DFT results

At the HSE06 level, orthorhombic Na$_2$LiTlI$_4$ [Cmmm, #65] (ε$_{biax}$ = -1% in the (010) plane) shows a calculated smallest direct gap of 4.020 eV. At the DD-RSH-CAM level, monoclinic ordered CsAcSe$_{0.5}$S$_{1.5}$ [Pm, #6] (-0.8% axial strain in the [100] direction) shows a calculated smallest direct gap of 4.262 eV. At the r²SCAN+SOC level, LaInSe3 [Pnma] (on the lattice of LaLuSe3) shows a calculated smallest direct gap of 1.188 eV. At the B1WC level, tetragonal bismuth oxyselenide [I4/mmm, #139] shows a calculated smallest direct gap of 2.384 eV.